Formula  Symmetry  Case  Theory  Calculated bandgap [eV]
hexagonal BaAuO2  P63/mmc  shear strain of +1.12% between the [0001] and [11-20] directions  r2SCAN meta-GGA  0.00
trigonal BaOs2O6  P-31m  -  BEEF-vdW  0.00
CdHgZn2Se4  R3m  -  r2SCAN meta-GGA  0.52
rhombohedral CsNaS  R-3m  -  RS-DDH  3.75